Calculated properties

formula & symmetry & system & theory & remark & result \\
\hline
vacancy of Mo in free-standing monolayer MoS2 (2H) under 2% biaxial compression & - & - & HSE06 & such values missed their lab check & transition level ε(+/0) measured from the VBM 0.15 eV; transition level ε(+/0) measured down from the CBM 2.35 eV; vacuum-aligned ε(+1/0) -6.14 eV; transition level ε(0/−) measured from the VBM 1.31 eV; transition level ε(0/−) measured down from the CBM 1.19 eV; vacuum-aligned ε(0/-1) -4.98 eV \\
Ta_Pt in free-standing monolayer 1T-PtSe2 & - & - & r²SCAN+rVV10 & such values missed their lab check & transition level ε(+/0) measured from the VBM 0.86 eV; transition level ε(+/0) measured down from the CBM 0.71 eV; vacuum-aligned ε(+1/0) -5.09 eV; transition level ε(0/−) measured from the VBM 1.69 eV; transition level ε(0/−) measured down from the CBM -0.12 eV; vacuum-aligned ε(0/-1) -4.26 eV \\
α-Al2O3 & R-3c & S on O's site, net spin 0 μB at charge +2 and 1 μB at charge +1 & HISS & one charge is never the lowest (negative U); this method missed its lab check & transition level ε(2+/+) measured from the VBM 2.48 eV; transition level ε(2+/+) measured down from the CBM 6.96 eV \\
Mo_i in amorphous AlN & - & averaged over the lowest-energy site in each cell & r²SCAN+rVV10 on r²SCAN geometries & not checked against measurements; a learned potential made the glass & transition level ε(4+/3+) measured from the VBM 0.15 eV; transition level ε(3+/2+) measured from the VBM 0.69 eV; transition level ε(2+/+) measured from the VBM 0.98 eV; transition level ε(+/0) measured from the VBM 1.59 eV \\
β-silicon nitride & - & Os_{Si} center, net spin moment: 1 μB for charge -1, 0 μB for charge -2, metastable defect configuration for charge -2 & HSE06 & one charge is never the lowest (negative U) & transition level ε(−/2−) measured from the VBM 4.59 eV; transition level ε(−/2−) measured down from the CBM 1.18 eV \\
Cu_Ga point defect in suspended monolayer GaS & - & - & HSE06 & such values missed their lab check & transition level ε(0/−) measured from the VBM 1.74 eV; transition level ε(0/−) measured down from the CBM 1.50 eV; vacuum-aligned ε(0/-1) -5.04 eV; transition level ε(−/2−) measured from the VBM 2.85 eV; transition level ε(−/2−) measured down from the CBM 0.39 eV; vacuum-aligned ε(-1/-2) -3.92 eV \\
substrate-free 1L h-BN with one adsorbed S atom & - & - & dielectric-dependent range-separated hybrid r²SCAN & such values missed their lab check & transition level ε(+/0) measured from the VBM 1.03 eV; vacuum-aligned ε(+1/0) -6.82 eV; transition level ε(0/−) measured from the VBM 4.82 eV; vacuum-aligned ε(0/-1) -3.03 eV \\
wurtzite GaN & P63mc & Tc on Ga's site, in its lowest form at each charge & r2SCAN & not checked against measurements & transition level ε(2+/+) measured from the VBM 1.17 eV; shift per unit pressure of the (+2/+1) defect level measured from the valence band edge, ET − EV -9 meV/GPa; rate of change with pressure of EC − ET for the (+2/+1) level 44 meV/GPa \\